Simulation summary

r²SCAN gives monoclinic ordered K0.4Na0.6H (C2/m, no. 12) a volume of 17.3 Å³ per atom.